Calculated properties

## ordered KNaS0.5Se0.5 (P4mm, tetragonal), Te_S, 1 out of 4
r2SCAN results
energy of substitution: 0.4 eV

## YB6 (yttrium hexaboride) (Pm-3m, cubic), C_B, 1 out of 24
r2SCAN results
energy of substitution: 1.5 eV

## ordered Ga0.125Al0.875P (P-42m, tetragonal), neutral V_P (next to 3 Al and 1 Ga), cell size N_atoms = 64
PBEsol results
net spin magnetization integrated over the cell: 0.999 Bohr magnetons
maximum site-projected spin moment: 0.164 Bohr magnetons

## ZrNiSi (Pnma)
r2SCAN results
calculated energy gap: 0.0 eV

## Hf5ZrFeAs2 (Amm2)
PET-OMat-S (machine-learned potential) results
volume: 19 Å³/atom

## ordered SrAu2In0.5Ga1.5 (P-4m2, tetragonal)
r2SCAN results
lattice parameter along the a axis: 4.518 Å
unit cell dimension c: 10.87 Å

## Ag3AsO4 (silver orthoarsenate) (P-1, triclinic)
PBEsol+D3(BJ) results
calculated energy separation between the highest filled and lowest empty states: 0.033 eV

## Ga2Pd2YBa (P-3m1, trigonal)
PET-MAD-S 1.6 (machine-learned potential) results
elastic stiffness constant C44: 19.02 GPa
Hill-averaged Poisson ratio: 0.348
aggregate compressional wave velocity V_P: 3.656 km s⁻¹
shear sound speed (polycrystalline): 1.763 km s⁻¹
θ_D from elastic constants: 206.4 K

## Hf2TaNb3N6 (P3m1), Pb substituting for Hf (site 1 of 2), 1 in 8
PBEsol results
remark: doubtful: the average over energy may be far from the value at the Fermi level itself, and can even change the other way
electronic DOS in a window of about ±0.4 eV centered on the Fermi energy: 0.295 states/eV per atom

## CrMnPd6 (P4/mmm), Zn substituting for Mn, 1 in 4
PBEsol+DMFT results
largest lasting magnetic moment of any d shell in the paramagnetic regime: 4.219 Bohr magnetons
maximum short-time (τ = 0) d-shell moment: 4.327 Bohr magnetons

## (010)-oriented HgPb2O2Cl2 surface (C2/m, monoclinic), slab thickness = 7.8 Å
PBEsol results
calculated minimum vertical band gap: 2.597 eV

## ordered Hf0.25Zr0.75Re2 (P3m1, trigonal)
PET-MAD-S 1.6 (machine-learned potential) results
G_H: 29.99 GPa
modulus of elasticity (Hill average): 84.41 GPa
highest phonon frequency at q = 0 for the cell used in the calculation: 217.9 cm⁻¹
mixing enthalpy with respect to P63/mmc HfRe2 and P63/mmc ZrRe2: 1.875 meV/atom
Hill-averaged Poisson ratio: 0.408
aggregate compressional wave velocity V_P: 3.526 km s⁻¹

## Ta2TiC2 (C2/c, monoclinic), O_C, 1 out of 12
r2SCAN results
lattice parameter along the a axis: 5.371 Å
lattice constant b: 9.282 Å
unit cell dimension c: 5.380 Å
average nearest-neighbor distance at the 6-coordinate dopant site: 2.213 Å
lattice volume change on a per-atom basis: -0.642 %

## (100)-oriented CaCs2ClI3 surface (Immm, orthorhombic), slab thickness = 10.7 Å
HISS results
calculated energy gap: 5.0 eV

## Ti5Co3 (P4/mmm), Ni substituting for Co (13-fold site), 1 in 12
SOGGA results
remark: doubtful: the run may have ended in a false, metastable or unconverged electronic or spin state
electronic DOS in a window of about ±0.4 eV centered on the Fermi energy: 1.134 states/eV per atom
net spin magnetization integrated over the cell: 0.018 Bohr magnetons
maximum site-projected spin moment: 0.010 Bohr magnetons

## Al4PtSi (R-3m, rhombohedral), neutral Al_Si, cell size N_atoms = 24
HISS results
remark: doubtful
electronic DOS in a window of about ±0.4 eV centered on the Fermi energy: 0.275 states/eV per atom

## CoSrAsO6 (P312, trigonal)
PBEsol+SOC results
net magnetic moment μ: 0.2 μB/atom

## 1T-vanadium disulfide, Te_V, Te doping level: 25%
HSE06+D3(BJ) results
net spin magnetization integrated over the cell: 3 Bohr magnetons
maximum site-projected spin moment: 1.453 Bohr magnetons

## (101)-oriented CdFrP surface (P4/nmm, tetragonal), slab thickness = 8.0 Å
HSE06 results
mean nearest-neighbor separation: 2.930 Å
film thickness t from the outermost nuclear positions: 7.034 Å
shortest nearest-neighbor distance: 2.514 Å

## (100)-oriented MgSbSe2I surface (C2/m, monoclinic), slab thickness = 13.2 Å
HSE06 results
calculated minimum vertical band gap: 1.660 eV

## (010)-oriented Ga3PAs2 surface (Cc, monoclinic), slab thickness = 11.8 Å
TASK results
valence band maximum below the vacuum level: 5.3 eV

## CuMgSb (Cmc21, orthorhombic), Se_Sb, 1 out of 8
HSE06 results
electronic DOS in a window of about ±0.4 eV centered on the Fermi energy: 0.138 states/eV per atom

## BiLaRb2Se4 (P2/m, monoclinic)
HSE06 results
lattice parameter along the a axis: 7.594 Å
lattice constant b: 4.388 Å
unit cell dimension c: 8.376 Å

## HfTi4N5 (I4/mmm)
HSE06 results
electronic DOS in a window of about ±0.2 eV centered on the Fermi energy: 0.334 states/eV per atom

## Sc3Cu2Ga9 (Immm), neutral Cu interstitial, 42-atom cell
LDA results
electronic DOS in a window of about ±0.4 eV centered on the Fermi energy: 0.340 states/eV per atom

## (10-10)-oriented GaSc3O surface (P63/mmc, hexagonal), slab thickness = 5.3 Å
HSE06 results
calculated energy gap: 0.0 eV

## (001)-oriented Rh8Ir surface (I4/mmm, tetragonal), slab thickness = 5.7 Å
r2SCAN+D3(BJ)+SOC results
work function Φ: 5.0 eV

## (010)-oriented ordered MgGe0.5Si0.5O3 surface (P21/c, monoclinic), slab thickness = 7.6 Å
HISS results
CBM depth below vacuum: 2.7 eV

## (110)-oriented HfSeTe surface (F-43m, cubic), slab thickness = 11.0 Å
r2SCAN results
mean nearest-neighbor separation: 2.679 Å
film thickness t from the outermost nuclear positions: 8.899 Å
shortest nearest-neighbor distance: 2.551 Å

## Mo3Ta (P4/nmm, tetragonal), Ti_Ta, 1 out of 8
r2SCAN+SOC results
energy of substitution: -0.1 eV

## ThCs2Cl6 (P-3m1, trigonal), neutral Cl_i, cell size N_atoms = 27
PBEsol results
net spin magnetization integrated over the cell: 1 Bohr magnetons
maximum site-projected spin moment: 0.322 Bohr magnetons

## (100)-oriented Ga2Y2Mg surface (P4/mbm, tetragonal), slab thickness = 14.6 Å
HSE06 results
work function Φ: 3.2 eV